Calculated properties

Compound & Space group & System & Theory & Remark & Result \\
\hline
CuGe2As3 & Cc & (010) face, 5.9-Å-thick slab & vdW-DF2 & doubtful: it includes the strain energy of another functional's geometry & surface energy 0.6 J/m² \\
ordered Cd0.25Zn0.75Te & R3m & point defect Cu_i⁰, calculated in a cell of 32 atoms & HSE & - & calculated widest gap near the Fermi level 1.599 eV; calculated gap between filled and empty levels 0.000 eV \\
Cd5STe3Se & Pm & - & PET-OMat-S (machine-learned potential) & - & shear modulus (Hill average) 14.07 GPa; Young's modulus (Hill average) 37.62 GPa; highest zone-centre vibration of the computed cell 250.5 cm⁻¹; energy of mixing from Cd5STe4 and Cd5SSe4 in the Cm structure 6.182 meV/atom; Poisson's ratio (Hill average) 0.337; longitudinal speed of sound in a polycrystal 3.278 km/s \\
SnIrCa & P4/nmm & (100) face, 11.0-Å-thick slab & MACE-MPA-0 (machine-learned potential) & - & surface energy 0.8 J/m² \\
Al3Ga2In3As8 & Cm & point defect Sn_Ga (site 1 of 2), substitution level 1/6 & r²SCAN & doubtful & substitution energy 1.2 eV \\
orthorhombic LaYO3 & Pnma & (001) surface, 8.8 Å film & HSE & - & calculated band gap 4.5 eV \\
Ga2HgZn3V2 & Fmmm & - & r²SCAN & - & bulk modulus 129 GPa \\
Sn3SiGe4C8 & Fmm2 & - & N12-SX & - & calculated band gap 2.3 eV \\
MoTaN & P4/nmm & (110) face, 10.8-Å-thick slab & HSE & - & calculated band gap 0.0 eV \\
Zn6Sr5 & C2/m & point defect Li_Zn (site 3 of 3), substitution level 1/18 & N12 & doubtful: it includes the strain energy of another functional's geometry & substitution energy 0.4 eV \\
WSiC2 & R3m & - & r²SCAN & - & lattice constant a 3.101 Å; lattice constant c 16.77 Å \\
Al3ScHf & C2 & - & vdW-DF3-opt2 & doubtful: it includes the strain energy of another functional's geometry & formation energy -0.4 eV per atom \\
Ni2Fe2Mn & R-3m & (0001) face, 8.0-Å-thick slab & HSE & - & magnetic moment 2.4 μB per atom \\
IrTaSr & P4/nmm & point defect Sr_Ta⁰, 24-atom simulation cell, with respect to the elemental phases & GGA-PBEsol & - & formation energy 1.9 eV \\
Ga6Mn5 & Immm & - & r²SCAN & - & volume 15 Å³ per atom \\
BiSn4Au2Ni6Sb & P1 & - & HISS & - & volume 17 Å³ per atom \\
V3C & Pmmn & - & r²SCAN+D3(BJ) & - & density of states within about 0.2 eV of the Fermi level 0.544 states/eV per atom \\
Zr8Sc & I4/mmm & (001) face, 8.8-Å-thick slab & HSE & - & density of states within about 0.2 eV of the Fermi level 1.394 states/eV per atom \\
FeTi2 & I4/mmm & - & HSE12 & - & density of states within about 0.2 eV of the Fermi level 0.599 states/eV per atom; mean Fermi velocity 3.687 10⁵ m/s \\
W2Mo3Al2 & R-3m & - & EAM (force field) & - & elastic constant C44 72.78 GPa; highest zone-centre vibration of the computed cell 279.2 cm⁻¹; energy of mixing from Al2W5 and Al2Mo5 in the R-3m structure -35.90 meV/atom; Poisson's ratio (Hill average) 0.315; longitudinal speed of sound in a polycrystal 5.343 km/s; transverse speed of sound in a polycrystal 2.779 km/s \\
Zn3Hg2S2Te3 & Imm2 & - & AM05 & doubtful: it includes the strain energy of another functional's geometry & formation energy -0.3 eV per atom \\
SnAg7Au3 & P3m1 & point defect Au_Ag⁰ (next to 7 Ag, 2 Au and 2 Sn), calculated in a cell of 33 atoms & r²SCAN & - & mean outward shift of the defect site's first shell of neighbours 0.002 Å; largest shift of a host atom 0.026 Å \\
Pb3MgS3Se & R3m & - & HSE & - & calculated widest gap near the Fermi level 0.741 eV; calculated gap between filled and empty levels 0.741 eV \\
MoTaZr2C4 & P1 & point defect Ti_Ta, substitution level 1/4 & HSE & doubtful: the cell isn't fully relaxed & substitution energy -0.5 eV \\
CuNi3Y2 & P6_3/mmc & (10-10) face, 4.4-Å-thick slab & r²SCAN & - & density of states within about 0.2 eV of the Fermi level 0.884 states/eV per atom \\
Bi4Si3O12 & I-43d & point defect Cd_Si, substitution level 1/6 & r²SCAN & - & lattice constant a 10.43 Å; mean distance from the doped site to its 4 nearest neighbours 2.125 Å; change in volume per atom 3.508 % \\
Mg2GeSiO6 & P21/c & (010) surface, 10.1 Å film & HSE & - & mean distance to the nearest neighbour 1.810 Å; distance between the film's outermost nuclei 9.624 Å; shortest distance between two atoms 1.647 Å \\
BaLa4 & I4/mmm & (101) surface, 3.7 Å film & TASK & - & density of states within about 0.2 eV of the Fermi level 1.319 states/eV per atom \\
TaFeBa2O6 & P4/mmm & point defect N_O (next to 2 Ta), substitution level 1/24 & r²SCAN & not the ground state; doubtful & net spin moment of the cell 18.99 μB \\
CuSc3Mg2 & P4/mmm & - & GGA-PBEsol & - & density of states within about 0.2 eV of the Fermi level 1.009 states/eV per atom \\
Zn4Mg4SeTe7 & Pmm2 & - & r²SCAN & - & transverse speed of sound in a polycrystal 2.003 km/s; elastic Debye temperature 214.3 K \\
HfTiCN & P4/mmm & (110) face, 6.6-Å-thick slab & BLYP & - & calculated band gap 0.0 eV \\